a free pair of neutral oxygen and bismuth atoms (lowest state found, E(AB) − E(A) − E(B)) was studied in scalar-relativistic Hartree-Fock (remark: not checked against measurements; lacks spin-orbit coupling, which matters here), where its interatomic potential at 0.9 Å equals 137.5 eV, its interatomic potential at 1 Å equals 87.64 eV, its interatomic potential at 1.1 Å equals 55.71 eV, its interatomic potential at 1.2 Å equals 33.81 eV, its interatomic potential at 1.3 Å equals 19.77 eV and its interatomic potential at 1.4 Å equals 11.03 eV.
Within scalar-relativistic ωB97M-V, the isolated neutral Ru–Ru diatomic system (lowest state found, E(AB) − E(A) − E(B)) (remark: not checked against measurements) is found to have an interatomic potential at 1.3 Å of 36.03 eV, an interatomic potential at 1.4 Å of 19.18 eV, an interatomic potential at 1.5 Å of 9.207 eV, an interatomic potential at 1.6 Å of 3.513 eV, an interatomic potential at 1.8 Å of -0.956 eV and an interatomic potential at 2 Å of -1.595 eV.
a free pair of neutral manganese and germanium atoms (lowest state found, E(AB) − E(A) − E(B)) was studied in scalar-relativistic PBE0 (remark: not checked against measurements), where its interatomic potential at 0.25 Å equals 8475.2 eV, its interatomic potential at 0.3 Å equals 5506.5 eV, its interatomic potential at 0.35 Å equals 3790.2 eV, its interatomic potential at 0.4 Å equals 2598.6 eV, its interatomic potential at 0.45 Å equals 1791.7 eV and its interatomic potential at 0.5 Å equals 1270.2 eV.
Within scalar-relativistic Hartree-Fock, a free pair of neutral neon and osmium atoms (lowest state found, E(AB) − E(A) − E(B)) (remark: not checked against measurements; lacks spin-orbit coupling, which matters here) is found to have an interatomic potential at 1.5 Å of 10.52 eV, an interatomic potential at 1.6 Å of 7.062 eV, an interatomic potential at 1.8 Å of 3.397 eV, an interatomic potential at 2 Å of 1.813 eV, an interatomic potential at 2.2 Å of 1.058 eV and an interatomic potential at 2.4 Å of 0.647 eV.
Within scalar-relativistic ωB97M-V, a free pair of neutral aluminum and argon atoms (lowest state found, E(AB) − E(A) − E(B)) (remark: not checked against measurements) is found to have an interatomic potential at 2.6 Å of 0.312 eV, an interatomic potential at 2.8 Å of 0.150 eV, an interatomic potential at 3 Å of 0.060 eV and an interatomic potential at 3.25 Å of 0.006 eV.
Within scalar-relativistic MP2, a free pair of neutral molybdenum and tellurium atoms (lowest state found, E(AB) − E(A) − E(B)) (remark: not checked against measurements) is found to have an interatomic potential at 0.35 Å of 8501.2 eV, an interatomic potential at 0.4 Å of 5841.0 eV, an interatomic potential at 0.45 Å of 4200.8 eV, an interatomic potential at 0.5 Å of 3124.3 eV, an interatomic potential at 0.6 Å of 1798.3 eV and an interatomic potential at 0.7 Å of 1039.4 eV.
a free pair of neutral chlorine and iodine atoms (lowest state found, E(AB) − E(A) − E(B)) was studied in scalar-relativistic Hartree-Fock (remark: not checked against measurements), where its interatomic potential at 0.25 Å equals 9384.7 eV, its interatomic potential at 0.3 Å equals 6252.7 eV, its interatomic potential at 0.35 Å equals 4227.3 eV, its interatomic potential at 0.4 Å equals 2972.3 eV, its interatomic potential at 0.45 Å equals 2166.6 eV and its interatomic potential at 0.5 Å equals 1630.6 eV.
a free pair of neutral strontium and hafnium atoms (lowest state found, E(AB) − E(A) − E(B)) was studied in scalar-relativistic CCSD(T) (remark: not checked against measurements), where its interatomic potential at 0.45 Å equals 4484.5 eV, its interatomic potential at 0.5 Å equals 3206.4 eV, its interatomic potential at 0.6 Å equals 1673.2 eV, its interatomic potential at 0.7 Å equals 943.9 eV, its interatomic potential at 0.8 Å equals 567.7 eV and its interatomic potential at 0.9 Å equals 353.3 eV.
a free pair of neutral boron and cesium atoms (lowest state found, E(AB) − E(A) − E(B)) was studied in scalar-relativistic MP2 (remark: not checked against measurements), where its interatomic potential at 1.2 Å equals 30.67 eV, its interatomic potential at 1.3 Å equals 20.51 eV, its interatomic potential at 1.4 Å equals 13.77 eV, its interatomic potential at 1.5 Å equals 9.295 eV, its interatomic potential at 1.6 Å equals 6.301 eV and its interatomic potential at 1.8 Å equals 2.813 eV.
a free pair of neutral aluminum and technetium atoms (lowest state found, E(AB) − E(A) − E(B)) was studied in scalar-relativistic LDA (remark: not checked against measurements), where its interatomic potential at 0.5 Å equals 1072.4 eV, its interatomic potential at 0.6 Å equals 601.6 eV, its interatomic potential at 0.7 Å equals 366.1 eV, its interatomic potential at 0.8 Å equals 232.6 eV, its interatomic potential at 0.9 Å equals 149.0 eV and its interatomic potential at 1 Å equals 94.46 eV.
Within scalar-relativistic LDA, a free pair of neutral rhodium and osmium atoms (lowest state found, E(AB) − E(A) − E(B)) (remark: not checked against measurements; lacks spin-orbit coupling, which matters here) is found to have an interatomic potential at 1.8 Å of -2.766 eV, an interatomic potential at 2 Å of -5.180 eV and an interatomic potential at 2.2 Å of -5.679 eV.
Within scalar-relativistic r2SCAN, an isolated pair of neutral Si and Sc atoms (lowest electronic state found, relative to the separate atoms) (remark: not checked against measurements) is found to have an interatomic potential at 1 Å of 74.76 eV, an interatomic potential at 1.1 Å of 47.12 eV, an interatomic potential at 1.2 Å of 29.51 eV, an interatomic potential at 1.3 Å of 18.52 eV, an interatomic potential at 1.4 Å of 11.59 eV and an interatomic potential at 1.5 Å of 7.090 eV.